PaGeO₄Cl in C2/m
functional: hybrid DFT (HSE06)
calculated Eg (direct): 4.16 eV
calculated band gap with SOC: 4.07 eV
calculated minimum direct band gap with spin-orbit coupling: 4.07 eV

LiPbCrCl₆ in P3̄1c
functional: hybrid DFT (HSE06)
calculated Eg (direct): 3.16 eV
calculated band gap with SOC: 3.05 eV

AgInSeS in Cc
functional: hybrid DFT (HSE06)
calculated Eg (direct): 1.22 eV
calculated band gap with SOC: 1.20 eV

CsBaTaS4 in P21/m
functional: hybrid DFT (HSE06)
calculated Eg (direct): 3.67 eV
calculated band gap with SOC: 3.61 eV
calculated minimum direct band gap with spin-orbit coupling: 3.67 eV

Ba₂SrSb₂ in P2₁/c
functional: hybrid DFT (HSE06)
calculated Eg (direct): 1.85 eV
calculated band gap with SOC: 1.72 eV
calculated minimum direct band gap with spin-orbit coupling: 1.80 eV

C₆H₄BrNO₃ in P2₁/c
functional: hybrid DFT (HSE06)
calculated Eg (direct): 2.26 eV
calculated band gap with SOC: 2.26 eV

Cs₂VW₃O₁₂ in R3̄m
functional: r²SCAN+U
calculated Eg (direct): 1.13 eV
calculated band gap with SOC: 0.86 eV

Cs₃TlHg₂Br₈ in P3̄m1
functional: hybrid DFT (HSE06)
calculated Eg (direct): 3.05 eV
calculated band gap with SOC: 2.42 eV
calculated minimum direct band gap with spin-orbit coupling: 2.98 eV

RbNiInBr₆ in P312
functional: hybrid DFT (HSE06)
calculated Eg (direct): 3.88 eV

Na₂SrPuS₄ in P2/m
functional: hybrid DFT (HSE06)
calculated Eg (direct): 1.81 eV

Ca₂NiTaO₆ in P2₁/m
functional: hybrid DFT (HSE06)
calculated Eg (direct): 0.69 eV

IrI4 in C2/m
functional: hybrid DFT (HSE06)
calculated Eg (direct): 2.36 eV
calculated band gap with SOC: 2.05 eV
calculated minimum direct band gap with spin-orbit coupling: 2.24 eV